* CO adsorbed on Hf/N-terminated HfN(100): r2SCAN+rVV10//rev-vdW-DF2 (remark: the same calculation in rev-vdW-DF2 missed its lab check) adsorption energy (negative if bound) -1.28 eV, formation energy (against CH4(g), H2O(g) and H2(g)) 1.79 eV
* Ge dangling bond backed by two Ge and one O, with the dangling-bond Ge swapped for Al, near the GeO₂ interface on Ge(001), 0.8 Å from interface 1 on the Ge side: DFT-r2SCAN (remark: one site in one model; the defect moves or rebonds away from this site; not checked against measurements) passivation reaction energy (negative if exothermic) exchanging atoms with fcc Al and Ge (Fermi level at mid-gap of Ge) -2.66 eV